crystal & system & theory & remark & E_seg relative to the same defect in bulk TiSi2 (negative = bound) [eV] \\
\hline
diffusion of the pair of substitutional Mo and a vacancy on Si sites along the (131) twin boundary in C54 TiSi2 & conventional cell with a the shortest and c the longest edge & GGA-PBEsol & not checked against measurements & -1.73 \\